With GGA-PBEsol, we obtain for a random distribution of interstitial hydrogen in AlIr in #221 (2.8 defects per 100 lattice sites) an RMS atomic displacement from lattice sites of 0.06 angstrom, a largest principal strain against the perfect crystal at equal volume (in any cell, uncertain by up to 2 points) of 2.5 %, an average number of Al neighbors per interstitial atom of 3 and an average number of Ir neighbors per interstitial atom of 2.

With GGA-PBEsol, we obtain for F randomly substituted for Ru in ruthenium monoaluminide in #221 (2.8 defects per 100 lattice sites, i.e. 6% of the Ru sublattice) (remark: many defects may have changed form on relaxing) an RMS atomic displacement from lattice sites of 0.16 angstrom and a largest principal strain against the perfect crystal at equal volume (in any cell, uncertain by up to 2 points) of 0.1 %.

Calculations on Ti randomly substituted for Hf in hafnium(III) nitride in #225 (2.9 defects per 100 lattice sites, i.e. 6% of the Hf sublattice) with GGA-PBEsol yield an RMS atomic displacement from lattice sites of 0.02 angstrom and a largest principal strain against the perfect crystal at equal volume (in any cell, uncertain by up to 2 points) of 0.3 %.

Calculations on randomly distributed Ta vacancies in tantalum disilicide in #180 (12.2 defects per 100 lattice sites, i.e. 37% of the Ta sublattice) with GGA-PBEsol yield an RMS atomic displacement from lattice sites of 0.23 angstrom and a largest principal strain against the perfect crystal at equal volume (in any cell, uncertain by up to 2 points) of 1.8 %.

With GGA-PBEsol, we obtain for a random distribution of interstitial oxygen in rhodium aluminide in #221 (6.1 defects per 100 lattice sites) an RMS atomic displacement from lattice sites of 0.18 angstrom, a largest principal strain against the perfect crystal at equal volume (in any cell, uncertain by up to 2 points) of 1.7 %, an average number of Al neighbors per interstitial atom of 2.1 and an average number of Rh neighbors per interstitial atom of 1.9.

With GGA-PBEsol, we obtain for randomly distributed Ta vacancies in tantalum(III) nitride in #187 (5.9 defects per 100 lattice sites, i.e. 12% of the Ta sublattice) an RMS atomic displacement from lattice sites of 0.11 angstrom and a largest principal strain against the perfect crystal at equal volume (in any cell, uncertain by up to 2 points) of 1.8 %.

With GGA-PBEsol, we obtain for randomly distributed Pt vacancies in AlPt in #198 (6.2 defects per 100 lattice sites, i.e. 12% of the Pt sublattice) an RMS atomic displacement from lattice sites of 0.07 angstrom and a largest principal strain against the perfect crystal at equal volume (in any cell, uncertain by up to 2 points) of 0.2 %.

Calculations on a random distribution of interstitial oxygen in copper in #225 (2.9 defects per 100 lattice sites) with GGA-PBEsol yield an RMS atomic displacement from lattice sites of 0.09 angstrom, a largest principal strain against the perfect crystal at equal volume (in any cell, uncertain by up to 2 points) of 1.1 % and an average number of Cu neighbors per interstitial atom of 6.

Calculations on a random distribution of interstitial nitrogen in scandium trialuminide in #221 (12.0 defects per 100 lattice sites) with GGA-PBEsol yield an RMS atomic displacement from lattice sites of 0.09 angstrom, a largest principal strain against the perfect crystal at equal volume (in any cell, uncertain by up to 2 points) of 0.7 %, an average number of Al neighbors per interstitial atom of 4 and an average number of Sc neighbors per interstitial atom of 2.

With GGA-PBEsol, we obtain for a random distribution of interstitial boron in elemental tantalum in #229 (12.0 defects per 100 lattice sites) an RMS atomic displacement from lattice sites of 0.26 angstrom, a largest principal strain against the perfect crystal at equal volume (in any cell, uncertain by up to 2 points) of 2.3 % and an average number of Ta neighbors per interstitial atom of 6.

Calculations on Al randomly substituted for W in Al5W in #182 (6.2 defects per 100 lattice sites, i.e. 38% of the W sublattice) with GGA-PBEsol yield an RMS atomic displacement from lattice sites of 0.06 angstrom and a largest principal strain against the perfect crystal at equal volume (in any cell, uncertain by up to 2 points) of 1.7 %.

With GGA-PBEsol, we obtain for randomly distributed Ni vacancies in nickel monosilicide in #62 (3.1 defects per 100 lattice sites, i.e. 6% of the Ni sublattice) an RMS atomic displacement from lattice sites of 0.08 angstrom and a largest principal strain against the perfect crystal at equal volume (in any cell, uncertain by up to 2 points) of 1.1 %.

With GGA-PBEsol, we obtain for Si randomly substituted for Zr in zirconium monosilicide in #63 (6.2 defects per 100 lattice sites, i.e. 12% of the Zr sublattice) (remark: many defects may have changed form on relaxing; not fully relaxed) an RMS atomic displacement from lattice sites of 0.24 angstrom and a largest principal strain against the perfect crystal at equal volume (in any cell, uncertain by up to 2 points) of 1.1 %.

With GGA-PBEsol, we obtain for anti-site disordering in trivanadium silicide in #223 (LRO parameter 0.75, ordered = 1, random = 0) an RMS atomic displacement from lattice sites of 0.05 angstrom and a largest principal strain against the perfect crystal at equal volume (in any cell, uncertain by up to 2 points) of 0.2 %.

Calculations on randomly distributed Co vacancies in cobalt monoaluminide in #221 (6.1 defects per 100 lattice sites, i.e. 12% of the Co sublattice) with GGA-PBEsol yield an RMS atomic displacement from lattice sites of 0.05 angstrom and a largest principal strain against the perfect crystal at equal volume (in any cell, uncertain by up to 2 points) of 0.4 %.

Calculations on randomly placed interstitial H atoms in Co in P63/mmc (12.0 per 100 lattice sites, begun with parallel moments) with GGA-PBEsol yield an RMS atomic displacement from lattice sites of 0.03 angstrom, a largest principal strain against the perfect crystal at equal volume (in any cell, uncertain by up to 2 points) of 0.2 % and an average number of Co neighbors per interstitial atom of 6.